Simulation summary

Ru(0001) (clean surface), triethylaluminium adsorbed on a full inhibitor layer of (dimethylamino)trimethylsilane (bound by SiMe3(NMe2) → SiC5H14N* + ½ H2; 1.9 per nm²), A = 1.57 nm² per cell
functional: transition-state theory on optB88-vdW//r2SCAN+rVV10
remark: not checked against measurements; the inhibitors move aside, over an unknown barrier; with estimated vibrations
Arrhenius activation energy of molecular desorption at 250 °C: 1.03 eV
log10 of the first-order rate constant for molecular desorption in s⁻¹ at 150 °C: 7.5
log10 of the first-order rate constant for molecular desorption in s⁻¹ at 250 °C: 9.9
log10 of the first-order rate constant for molecular desorption in s⁻¹ at 350 °C: 11.5

Si(100)-(2×1) with H-Si-Si-H surface dimers (one H per dimer atom), reaction Si-H* + Si3H8 → Si-SiH3* + SiH3(SiH3), A = 1.18 nm² per cell
functional: ωB97M-V//r2SCAN+rVV10
remark: not checked against measurements
ΔE, separated reactants → adsorbed products: -0.55 eV
reaction energy including product desorption, relative to the separated reactants: -0.27 eV
reaction energy for desorption of the gaseous product: 0.28 eV